Calculated properties

monoclinic hafnium dioxide (space group No. 14), substitutional beryllium on the hafnium site, charge -1, spin 1/2, about C1 symmetry, nucleus: Hf with 7 O at 2.02 to 2.25 Å, 4.23 Å from the atom with the most spin by DD-PBE0 on HSE06 geometries (remark: this charge is never the stable one) -> ∫(ρ↑ − ρ↓) dV over the atom's Voronoi cell 0.009 electrons
gaseous SeCl(NCO), name: chloro(isocyanato)selenium by G0W0@ωB97X-D3(BJ)//ωB97X-D3(BJ) -> binding energy of occupied level 7, counted from the highest, with levels of like energy grouped 17.1 eV, binding energy of occupied level 8, counted from the highest, with levels of like energy grouped 18.1 eV